Relaxed structures from a DFT study of Fe on Al's site at the Sb core of the 30° Shockley partial in AlSb (F-43m)

They can include metastable forms and reference structures, such as a clean host or a free molecule. Learned potentials proposed many of the starting structures, and made any amorphous part.

The defect in the perfect supercell (Al287FeSb288, charge +1, net moment 2 μB), relaxed in r2SCAN with forces of up to 0.12 eV/Å left:
576
Lattice="22.7057 -21.4071 0 22.7057 21.4071 0 0 0 17.4789" pbc="T T T"
Sb 22.707 -18.737 0
Al 25.231 -17.843 0
Sb 17.662 -15.169 -0.001
Sb 25.231 -15.166 -0.001
Al 20.186 -14.277 0
Al 27.756 -14.274 0.001
Sb 12.617 -11.598 0
Sb 20.184 -11.6 -0.001
Al 15.14 -10.706 0
Al 22.707 -10.707 0
Al 30.279 -10.703 0.006
Sb 15.139 -8.029 0
Sb 22.702 -8.03 0.001
Sb 30.253 -8.026 -0.001
Al 10.093 -7.138 0.001
Al 17.661 -7.137 0
Al 25.222 -7.136 0.003
Sb 10.093 -4.461 0.001
Sb 17.659 -4.46 0
Sb 25.217 -4.461 0.001
Sb 40.374 -4.506 0.014
Al 5.048 -3.569 0.001
Al 12.615 -3.569 0
Al 20.181 -3.567 0.001
Al 27.732 -3.561 0.005
Sb 5.048 -0.892 0.001
Sb 12.615 -0.891 0.001
Sb 20.181 -0.891 0.001
Sb 27.743 -0.888 0.001
Sb 42.887 -0.904 0.001
Al 7.571 0.001 0
Al 15.138 0.001 0.001
Al 22.703 0.001 0.001
Al 30.259 0.012 0.005
Al 37.844 -0.011 0.007
Sb 7.573 2.679 0.001
Sb 15.139 2.678 0.001
Sb 22.705 2.676 0.001
Sb 30.27 2.684 0.001
Al 10.096 3.572 0
Al 17.663 3.567 0.003
Al 25.226 3.57 0.002
Al 32.795 3.569 0.004
Al 40.369 3.56 0.001
Sb 17.666 6.242 0.004
Sb 25.23 6.244 0.002
Sb 32.799 6.244 0.001
Sb 10.101 6.253 0.001
Al 12.626 7.143 -0.001
Al 20.189 7.135 0.003
Al 27.752 7.136 0.001
Al 35.323 7.133 0
Sb 12.659 9.828 0.011
Sb 20.191 9.809 0.004
Sb 27.754 9.811 0.001
Al 22.712 10.7 0.003
Al 30.277 10.702 0.001
Sb 22.715 13.376 0.004
Sb 30.277 13.378 0.001
Al 25.235 14.268 0.003
Sb 25.232 16.945 0.001
Al 20.186 17.826 0
Al 22.707 21.401 -0.001
Al 36.631 -7.174 2.048
Al 21.448 -17.843 2.185
Sb 21.447 -15.167 2.185
Sb 29.016 -15.164 2.185
Al 16.402 -14.275 2.185
Al 23.971 -14.274 2.185
Sb 16.401 -11.599 2.184
Sb 23.97 -11.598 2.184
Sb 31.543 -11.595 2.185
Al 11.356 -10.706 2.185
Al 18.924 -10.706 2.185
Al 26.493 -10.707 2.185
Al 34.063 -10.694 2.176
Sb 11.355 -8.03 2.186
Sb 18.922 -8.03 2.185
Sb 26.486 -8.031 2.186
Sb 34.08 -8.016 2.157
Al 13.877 -7.137 2.185
Al 21.443 -7.136 2.187
Al 29.007 -7.141 2.194
Sb 6.308 -4.461 2.186
Sb 13.877 -4.46 2.186
Sb 21.441 -4.46 2.187
Sb 29.002 -4.465 2.18
Sb 36.58 -4.488 2.163
Al 8.831 -3.569 2.186
Al 16.398 -3.567 2.185
Al 23.961 -3.566 2.188
Al 31.508 -3.552 2.204
Al 39.099 -3.577 2.176
Sb 1.261 -0.896 2.185
Sb 8.831 -0.892 2.186
Sb 16.398 -0.89 2.186
Sb 23.963 -0.892 2.187
Sb 31.535 -0.884 2.18
Sb 39.108 -0.901 2.186
Al 3.785 -0.003 2.185
Al 11.354 0.001 2.185
Al 18.92 0.001 2.187
Al 26.483 0.003 2.188
Al 34.06 -0.001 2.194
Al 41.631 -0.005 2.185
Sb 3.786 2.673 2.185
Sb 11.355 2.679 2.185
Sb 18.922 2.677 2.188
Sb 26.488 2.677 2.187
Sb 34.061 2.675 2.185
Sb 41.63 2.671 2.185
Al 6.309 3.566 2.186
Al 13.878 3.572 2.185
Al 21.445 3.568 2.187
Al 29.009 3.571 2.188
Al 36.585 3.562 2.186
Sb 13.881 6.25 2.185
Sb 21.447 6.243 2.188
Sb 29.014 6.245 2.187
Sb 36.585 6.239 2.184
Al 8.833 7.135 2.185
Al 16.402 7.147 2.181
Al 23.969 7.135 2.188
Al 31.537 7.134 2.187
Sb 16.403 9.825 2.178
Sb 23.972 9.81 2.188
Sb 31.539 9.81 2.186
Al 18.928 10.7 2.189
Al 26.493 10.702 2.187
Sb 18.916 13.373 2.179
Sb 26.493 13.377 2.189
Al 21.44 14.264 2.182
Al 29.015 14.269 2.187
Sb 21.445 16.94 2.187
Al 23.968 17.835 2.185
Sb 15.126 13.387 4.327
Sb 22.708 -18.735 4.37
Al 25.231 -17.842 4.37
Sb 17.664 -15.166 4.369
Sb 25.231 -15.166 4.37
Al 20.187 -14.274 4.37
Al 27.754 -14.274 4.37
Sb 12.618 -11.599 4.369
Sb 20.186 -11.597 4.369
Sb 27.755 -11.598 4.369
Al 15.14 -10.706 4.369
Al 22.709 -10.706 4.369
Al 30.278 -10.707 4.369
Sb 15.139 -8.029 4.37
Sb 22.706 -8.029 4.37
Sb 30.285 -8.031 4.367
Al 10.093 -7.137 4.37
Al 17.661 -7.136 4.37
Al 25.228 -7.137 4.372
Al 32.812 -7.146 4.353
Sb 10.093 -4.461 4.37
Sb 17.659 -4.46 4.371
Sb 25.228 -4.462 4.369
Sb 32.806 -4.468 4.354
Sb 40.361 -4.467 4.364
Al 5.045 -3.571 4.371
Al 12.615 -3.568 4.37
Al 20.181 -3.567 4.371
Al 27.748 -3.566 4.373
Al 35.332 -3.581 4.355
Sb 5.046 -0.894 4.37
Sb 12.614 -0.891 4.37
Sb 20.181 -0.891 4.372
Sb 27.749 -0.892 4.37
Sb 35.327 -0.903 4.368
Sb 42.89 -0.897 4.37
Al 0.001 -0.004 4.37
Al 7.569 -0.002 4.37
Al 15.136 0.003 4.37
Al 22.703 0.001 4.371
Al 30.27 -0.001 4.373
Al 37.848 -0.004 4.37
Sb 7.57 2.675 4.37
Sb 15.137 2.681 4.371
Sb 22.705 2.676 4.372
Sb 30.276 2.674 4.369
Sb 37.847 2.671 4.37
Al 10.093 3.568 4.37
Al 17.659 3.574 4.37
Al 25.227 3.569 4.372
Al 32.799 3.565 4.372
Al 40.37 3.565 4.37
Sb 10.095 6.245 4.37
Sb 25.23 6.243 4.372
Sb 32.801 6.24 4.37
Sb 17.659 6.252 4.37
Al 12.616 7.142 4.368
Al 20.184 7.136 4.372
Al 27.753 7.135 4.372
Al 35.324 7.132 4.37
Sb 12.618 9.819 4.363
Sb 20.187 9.81 4.375
Sb 27.755 9.81 4.372
Al 15.143 10.712 4.362
Al 22.709 10.703 4.372
Al 30.277 10.701 4.371
Sb 22.701 13.378 4.371
Sb 30.277 13.377 4.372
Al 17.654 14.261 4.362
Al 25.226 14.269 4.371
Sb 25.227 16.944 4.372
Al 20.18 17.834 4.368
Al 31.535 -3.57 6.539
Al 21.448 -17.842 6.555
Sb 21.448 -15.166 6.554
Sb 29.016 -15.165 6.554
Al 16.403 -14.274 6.554
Al 23.97 -14.274 6.554
Sb 16.402 -11.598 6.554
Sb 23.971 -11.597 6.554
Sb 31.541 -11.596 6.553
Al 11.357 -10.707 6.554
Al 18.925 -10.705 6.554
Al 26.493 -10.706 6.554
Sb 11.356 -8.03 6.555
Sb 18.923 -8.029 6.555
Sb 26.496 -8.03 6.553
Sb 34.065 -8.028 6.551
Al 13.877 -7.137 6.554
Al 21.445 -7.136 6.554
Al 29.02 -7.14 6.552
Al 36.59 -7.143 6.551
Sb 6.308 -4.462 6.555
Sb 13.876 -4.46 6.555
Sb 21.445 -4.461 6.555
Sb 29.015 -4.464 6.552
Sb 36.584 -4.467 6.552
Al 8.831 -3.569 6.555
Al 16.397 -3.567 6.555
Al 23.966 -3.567 6.553
Al 39.108 -3.574 6.552
Sb 1.262 -0.895 6.555
Sb 8.831 -0.893 6.555
Sb 16.397 -0.89 6.555
Sb 23.966 -0.893 6.555
Sb 31.54 -0.896 6.552
Sb 39.108 -0.898 6.554
Al 3.785 -0.003 6.555
Al 11.353 0.001 6.555
Al 18.919 0.004 6.555
Al 26.486 0.002 6.554
Al 34.064 -0.008 6.552
Al 41.63 -0.003 6.554
Sb 3.786 2.673 6.555
Sb 11.354 2.677 6.555
Sb 18.92 2.681 6.556
Sb 26.49 2.675 6.555
Sb 34.064 2.669 6.554
Sb 41.63 2.673 6.554
Al 6.309 3.566 6.555
Al 13.875 3.574 6.555
Al 21.443 3.569 6.556
Al 29.013 3.566 6.553
Al 36.586 3.565 6.554
Sb 21.446 6.243 6.556
Sb 29.016 6.241 6.555
Sb 36.586 6.24 6.554
Sb 13.875 6.251 6.555
Al 8.832 7.134 6.554
Al 16.398 7.145 6.556
Al 23.968 7.136 6.556
Al 31.539 7.132 6.555
Sb 16.395 9.822 6.557
Sb 23.971 9.811 6.556
Sb 31.54 9.808 6.555
Al 11.358 10.702 6.551
Al 18.921 10.704 6.557
Al 26.493 10.703 6.556
Sb 18.911 13.38 6.557
Sb 26.489 13.378 6.556
Al 21.438 14.269 6.556
Al 29.013 14.269 6.555
Sb 21.439 16.945 6.556
Al 23.964 17.836 6.555
Sb 22.708 -18.734 8.739
Al 25.231 -17.842 8.739
Sb 17.664 -15.166 8.739
Sb 25.231 -15.166 8.739
Al 20.187 -14.273 8.739
Al 27.754 -14.274 8.739
Sb 12.618 -11.599 8.74
Sb 20.187 -11.597 8.739
Sb 27.755 -11.597 8.739
Al 15.14 -10.706 8.739
Al 22.71 -10.705 8.739
Al 30.278 -10.708 8.738
Sb 15.139 -8.03 8.74
Sb 22.708 -8.029 8.738
Sb 30.282 -8.031 8.738
Al 10.093 -7.138 8.739
Al 17.66 -7.136 8.739
Al 25.23 -7.137 8.735
Al 32.809 -7.149 8.748
Sb 10.092 -4.461 8.74
Sb 17.66 -4.46 8.739
Sb 25.228 -4.462 8.738
Sb 32.812 -4.471 8.721
Sb 40.358 -4.465 8.744
Al 5.046 -3.57 8.739
Al 12.614 -3.568 8.74
Al 20.181 -3.567 8.738
Al 27.747 -3.565 8.73
Al 35.335 -3.576 8.746
Sb 5.046 -0.894 8.74
Sb 12.614 -0.891 8.74
Sb 20.181 -0.891 8.739
Sb 27.749 -0.892 8.738
Sb 35.326 -0.9 8.738
Sb 42.889 -0.897 8.74
Al 0.001 -0.003 8.74
Al 7.569 -0.001 8.74
Al 15.136 0.002 8.74
Al 22.703 0.001 8.738
Al 30.27 0 8.731
Al 37.849 -0.003 8.738
Sb 7.571 2.675 8.74
Sb 15.137 2.68 8.739
Sb 22.706 2.676 8.739
Sb 30.276 2.674 8.739
Sb 37.847 2.672 8.739
Al 10.093 3.569 8.74
Al 17.659 3.574 8.741
Al 25.227 3.569 8.738
Al 32.8 3.563 8.736
Al 40.37 3.565 8.739
Sb 10.095 6.246 8.74
Sb 25.231 6.243 8.739
Sb 32.801 6.239 8.74
Sb 17.659 6.253 8.742
Al 12.616 7.143 8.741
Al 20.184 7.136 8.74
Al 27.753 7.135 8.738
Al 35.324 7.131 8.739
Sb 12.616 9.822 8.744
Sb 20.187 9.811 8.738
Sb 27.756 9.81 8.739
Al 22.709 10.703 8.74
Al 30.278 10.701 8.739
Sb 22.702 13.378 8.741
Sb 30.277 13.377 8.739
Al 25.227 14.269 8.74
Sb 25.229 16.945 8.739
Al 20.179 17.834 8.742
Al 15.141 10.712 8.75
Sb 15.126 13.388 8.777
Al 17.654 14.264 8.75
Al 31.498 -3.544 10.845
Al 21.448 -17.842 10.924
Sb 21.448 -15.166 10.924
Sb 29.017 -15.163 10.924
Al 16.402 -14.276 10.924
Al 23.971 -14.274 10.924
Sb 16.402 -11.599 10.924
Sb 23.971 -11.597 10.924
Sb 31.542 -11.593 10.924
Al 11.356 -10.706 10.924
Al 18.924 -10.706 10.923
Al 26.495 -10.706 10.923
Al 34.061 -10.691 10.93
Sb 11.355 -8.03 10.924
Sb 18.922 -8.03 10.923
Sb 26.488 -8.029 10.923
Al 13.877 -7.137 10.924
Al 21.444 -7.136 10.922
Al 29.011 -7.142 10.915
Sb 6.309 -4.461 10.924
Sb 13.876 -4.46 10.924
Sb 21.442 -4.46 10.923
Sb 28.999 -4.466 10.926
Sb 36.571 -4.478 10.948
Al 8.831 -3.569 10.925
Al 16.398 -3.567 10.924
Al 23.963 -3.566 10.921
Al 39.096 -3.576 10.931
Sb 1.262 -0.895 10.925
Sb 8.831 -0.892 10.925
Sb 16.398 -0.891 10.924
Sb 23.964 -0.892 10.923
Sb 31.536 -0.88 10.926
Sb 39.106 -0.9 10.923
Al 3.786 -0.002 10.925
Al 11.353 0.001 10.925
Al 18.92 0.002 10.923
Al 26.484 0.003 10.921
Al 34.064 -0.003 10.916
Al 41.631 -0.005 10.924
Sb 3.787 2.674 10.925
Sb 11.355 2.679 10.925
Sb 18.922 2.677 10.923
Sb 26.489 2.677 10.923
Sb 34.061 2.673 10.925
Sb 41.63 2.671 10.924
Al 6.31 3.567 10.924
Al 13.878 3.57 10.925
Al 21.445 3.568 10.924
Al 29.01 3.569 10.921
Al 36.586 3.562 10.923
Sb 13.881 6.248 10.923
Sb 21.448 6.243 10.923
Sb 29.015 6.243 10.923
Sb 36.585 6.238 10.925
Al 8.834 7.136 10.924
Al 16.402 7.145 10.932
Al 23.969 7.136 10.923
Al 31.537 7.134 10.922
Sb 16.403 9.825 10.934
Sb 23.972 9.81 10.923
Sb 31.539 9.81 10.924
Al 18.929 10.7 10.926
Al 26.494 10.702 10.923
Sb 18.918 13.373 10.931
Sb 26.493 13.378 10.923
Al 21.443 14.266 10.93
Al 29.015 14.27 10.923
Sb 21.448 16.942 10.922
Al 23.971 17.836 10.924
Sb 34.069 -8.01 10.952
Al 36.613 -7.161 11.04
Sb 22.708 -18.735 13.109
Al 25.233 -17.841 13.109
Sb 17.662 -15.17 13.109
Sb 25.233 -15.164 13.109
Al 20.186 -14.277 13.108
Al 27.758 -14.271 13.108
Sb 12.617 -11.598 13.109
Sb 20.185 -11.6 13.109
Sb 27.758 -11.593 13.111
Al 15.14 -10.706 13.108
Al 22.707 -10.707 13.108
Al 30.282 -10.699 13.104
Sb 15.139 -8.029 13.109
Sb 22.703 -8.03 13.108
Sb 30.259 -8.019 13.113
Al 32.79 -7.158 13.144
Al 10.093 -7.138 13.109
Al 17.661 -7.137 13.108
Al 25.223 -7.136 13.105
Sb 10.093 -4.461 13.11
Sb 17.659 -4.46 13.109
Sb 25.221 -4.461 13.107
Sb 40.381 -4.498 13.089
Sb 32.744 -4.428 13.101
Al 5.048 -3.569 13.11
Al 12.615 -3.568 13.109
Al 20.181 -3.567 13.108
Al 27.738 -3.56 13.109
Al 35.331 -3.569 13.136
Sb 5.048 -0.892 13.11
Sb 12.615 -0.891 13.11
Sb 20.181 -0.891 13.108
Sb 27.743 -0.888 13.108
Sb 35.308 -0.889 13.115
Sb 42.889 -0.901 13.109
Al 0.003 -0.004 13.11
Al 7.571 0 13.11
Al 15.137 0.001 13.109
Al 22.703 0.002 13.108
Al 30.261 0.007 13.109
Al 37.841 -0.014 13.103
Sb 7.573 2.679 13.109
Sb 15.139 2.678 13.109
Sb 22.705 2.676 13.109
Sb 30.272 2.68 13.107
Sb 37.843 2.665 13.111
Al 10.095 3.571 13.11
Al 17.663 3.568 13.109
Al 25.227 3.57 13.108
Al 32.795 3.568 13.106
Al 40.368 3.559 13.108
Sb 17.666 6.243 13.109
Sb 25.23 6.244 13.109
Sb 32.799 6.244 13.108
Sb 10.1 6.251 13.109
Al 12.626 7.136 13.109
Al 20.189 7.134 13.109
Al 27.752 7.136 13.108
Al 35.323 7.132 13.108
Sb 12.654 9.82 13.091
Sb 20.192 9.808 13.109
Sb 27.755 9.811 13.109
Al 22.712 10.7 13.109
Al 30.277 10.702 13.109
Al 15.174 10.756 13.134
Sb 22.714 13.376 13.109
Sb 30.277 13.378 13.109
Al 17.633 14.22 13.132
Al 25.235 14.269 13.108
Sb 25.232 16.945 13.109
Al 20.193 17.83 13.109
Sb 15.099 13.418 13.307
Fe 34.269 -5.493 15.152
Al 21.444 -17.851 15.294
Sb 21.443 -15.172 15.294
Sb 29.025 -15.152 15.294
Al 16.402 -14.275 15.293
Al 23.968 -14.278 15.294
Sb 16.401 -11.599 15.294
Sb 23.967 -11.601 15.293
Sb 31.554 -11.567 15.294
Al 11.355 -10.706 15.294
Al 18.924 -10.706 15.293
Al 26.49 -10.708 15.294
Sb 11.355 -8.029 15.294
Sb 18.921 -8.03 15.294
Sb 26.475 -8.032 15.294
Sb 34.168 -8.038 15.303
Al 13.877 -7.137 15.294
Al 21.443 -7.136 15.293
Al 28.993 -7.141 15.296
Sb 6.309 -4.461 15.295
Sb 13.876 -4.46 15.294
Sb 21.441 -4.46 15.293
Sb 28.985 -4.465 15.298
Sb 36.635 -4.548 15.305
Al 8.832 -3.569 15.294
Al 16.398 -3.568 15.294
Al 23.961 -3.566 15.293
Al 39.189 -3.601 15.289
Al 31.482 -3.533 15.294
Sb 1.265 -0.894 15.294
Sb 8.832 -0.892 15.295
Sb 16.399 -0.891 15.294
Sb 23.962 -0.891 15.294
Sb 31.529 -0.868 15.298
Sb 39.085 -0.918 15.294
Al 3.79 0.001 15.294
Al 11.354 0 15.294
Al 18.921 0.001 15.294
Al 26.482 0.005 15.295
Al 34.054 0.012 15.296
Al 41.626 -0.022 15.294
Sb 3.791 2.679 15.294
Sb 11.356 2.679 15.295
Sb 18.923 2.677 15.295
Sb 26.488 2.678 15.294
Sb 34.057 2.685 15.294
Sb 41.622 2.66 15.294
Al 6.316 3.573 15.294
Al 13.879 3.569 15.295
Al 21.445 3.568 15.295
Al 29.009 3.571 15.293
Al 36.584 3.564 15.294
Sb 13.885 6.248 15.295
Sb 21.448 6.243 15.295
Sb 29.013 6.245 15.294
Sb 36.584 6.241 15.294
Al 8.847 7.146 15.294
Al 16.411 7.133 15.297
Al 23.97 7.135 15.295
Al 31.536 7.134 15.294
Sb 16.413 9.803 15.303
Sb 23.972 9.81 15.295
Sb 31.538 9.81 15.294
Al 11.406 10.645 15.289
Al 18.933 10.699 15.295
Al 26.494 10.702 15.295
Sb 18.943 13.374 15.303
Sb 26.494 13.378 15.295
Al 21.458 14.262 15.297
Al 29.016 14.269 15.294
Sb 21.45 16.94 15.295
Al 23.973 17.837 15.295
Sb 15.068 13.438 17.221
Al 32.785 -7.173 17.449
Sb 27.756 -11.596 17.477
Sb 32.793 -4.463 17.459
Al 35.344 -3.558 17.46
Sb 35.313 -0.882 17.476
Sb 37.845 2.668 17.477
Al 15.178 10.784 17.468
Al 17.604 14.206 17.469
